According to DFT-HSE06, Fe_In in corundum-type indium sulfide (1 out of 16) has a calculated widest band gap in the vicinity of the Fermi level of 1.604 eV, a calculated electronic gap between occupied and empty levels of 1.604 eV, a total spin moment ms of the cell of 5 Bohr magnetons and a maximum spin magnetic moment on a single atom of 4.036 Bohr magnetons. In experiments on undoped In2S3 (β, I41/amd), the band gap is 2.0 eV (direct).
At the DFT-PBEsol level, Si_P in monoclinic Al4N3P (Pm) (1 out of 4) (remark: doubtful) shows a total spin moment ms of the cell of 0.184 Bohr magnetons and a maximum spin magnetic moment on a single atom of 0.011 Bohr magnetons.
According to HISS, a tetragonal CdHgS2(100) slab (P-4m2) (film thickness 6.2 Å) (remark: doubtful: it includes the strain energy of another functional's geometry) has a surface formation energy of 0.4 J m-2.
According to DFT-PBEsol, rhombohedral NiPdSrZn (R3m) has an average volume per atom of 20 Å³/atom.
According to r2SCAN+D3(BJ), a cubic Ba2LaO6Rh(110) slab (Fm-3m) (film thickness 12.0 Å) (remark: doubtful: it includes the strain energy of another functional's geometry) has a surface formation energy of 1.2 J m-2.
According to SevenNet-l3i5 (machine-learned potential), tetragonal CoMn4Ti5 (P4/mmm) has an elastic constant C44 of 47.81 GPa, a Hill-averaged Poisson ratio of 0.383, a longitudinal wave velocity of the polycrystalline aggregate of 6.766 km/s, a polycrystalline transverse sound velocity of 2.950 km/s and a ΘD (elastic) of 420.4 K.
According to GAM, a tetragonal Au2RhZn3(110) slab (P4/mmm) (film thickness 8.6 Å) (remark: doubtful) has a density of states within about 0.2 eV of the Fermi energy of 0.362 states/eV per atom.
At the DFT-PBEsol level, a tetragonal MnSc2Si2Ti(001) slab (P-4m2) (film thickness 21.1 Å) shows a mean nearest-neighbour distance of 2.598 Å, a z_max − z_min of the slab's atomic positions of 18.74 Å and a smallest interatomic separation of 2.529 Å.
At the SG4 level, Na_Cr in cubic Cr2Ti (Fd-3m) (1 out of 16) shows a density of states within about 0.4 eV of the Fermi energy of 0.967 states/eV per atom.
According to optPBE-vdW, the (11-20) surface of BaPtTeO6 (P312) (7.9 Å film) (remark: doubtful: the cells may differ in a second way, such as a distortion that only some of them made, so their differences needn't come from the stated change) has an ionisation energy of 5.7 eV.
According to MS-PBEl, monoclinic AsBi2P3Sb2 (Cm) has a calculated band-gap energy of 0.0 eV.
According to DFT (LDA), a neutral As vacancy in Na3AlAs2 (Ibam) (48-atom cell, from the pure elements) (remark: doubtful: it includes the strain energy of another functional's geometry) has an energy of formation of 2.8 eV.
According to mBEEF, In9GaSnPb (Pmm2) (remark: doubtful: the k-mesh, or the interpolation on it, may be too coarse) has a density of states within about 0.4 eV of the Fermi energy of 0.389 states/eV per atom.
According to DFT-r2SCAN, tetragonal CoFe2Pt (I-4m2) has an average volume per atom of 13 Å³/atom.
According to DFT (LDA), Bi substituting for In (4-fold site) in In3S4 (I41/amd) (1 in 12) (remark: doubtful: it includes the strain energy of another functional's geometry) has a ΔE_sub of 1.1 eV.
According to PET-OMat-S (machine-learned potential), a neutral Al-on-Cu antisite (site 4 of 4) in Cu4Ga3AlSe8 (P1) (32-atom cell, from the pure elements) has an energy of formation of 0.9 eV.
At the DFT-HSE06 level, tetragonal Fe4Hf5Mn (P4/mmm) shows a calculated band-gap energy of 0.0 eV.
According to DFT (LDA), monoclinic TlTe (thallium monotelluride) (C2/c) (remark: doubtful) has a density of states within about 0.4 eV of the Fermi energy of 0.335 states/eV per atom.
According to DFT-r2SCAN, Pd_Zn^{0} (site 2 of 3) in tetragonal MgPd4Zn3 (P4/mmm) (32-atom supercell, referenced to the pure elements) has an energy of formation of 0.3 eV.
At the DFT-PBEsol level, triclinic As3In4Na4P (P1) shows a Hill shear modulus of 13.66 GPa, a Hill-averaged Young's modulus of 35.74 GPa, a highest Γ-point phonon frequency of the simulation cell of 261.2 cm-1, a formation energy referenced to the C2/m phases of NaInP and NaInAs of 1.002 meV atom⁻¹, a Hill-averaged Poisson ratio of 0.308 and a longitudinal wave velocity of the polycrystalline aggregate of 3.395 km/s.
According to PET-MAD-S 1.6 (machine-learned potential), a neutral Cs interstitial in CsRbHgF6 (P3m1) (27-atom cell, from the pure elements) has an energy of formation of -2.6 eV.
At the DFT-PBEsol level, a tetragonal Ag2CuInS4(100) slab (I-4) (film thickness 11.2 Å) shows a calculated band-gap energy of 0.0 eV.
According to HSEsol, a (110) film of BaCa2Mg (~12 Å thick, indexed on the ordered crystal's axes, outermost Ca replaced by Li) has a work function of 2.6 eV.
At the DFT-PBEsol level, monoclinic CoMnMo2V2 (C2/m) shows a longitudinal wave velocity of the polycrystalline aggregate of 6.649 km/s, a polycrystalline transverse sound velocity of 3.315 km/s and a ΘD (elastic) of 474.1 K.